Sn5Ge11 [Pm], +1.6% biaxial strain in the (001) plane, other dimensions held by DFT (PBEsol) → energy relative to the unstrained cell 5.271 meV/atom, mean in-plane stress, positive in tension 2.094 GPa
LiAlO₂ [P4₁2₁2], +1% biaxial strain in the (001) plane by DFT (PBE) → electron effective mass 0.47 electron masses
Nb₃V₂CN₄ [Amm2], +3% biaxial strain in the (010) plane by DFT (PBE) → density of states within about 0.2 eV of the Fermi level 0.418 states/eV per atom
TiSbSe2Te2 [Pm] by DFT (PBE) → volume 30.5 Å³ per atom